DFT results

At the DFT-r2SCAN level, Ca<sub>3</sub>PtAl<sub>3</sub>Sn<sub>2</sub> [P-62m, hexagonal] shows an absorption of a small sphere in water (400 to 700 nm) of 16 μm²/μm³ and an absorption of a small sphere in water (700 to 1350 nm) of 3.7 μm²/μm³.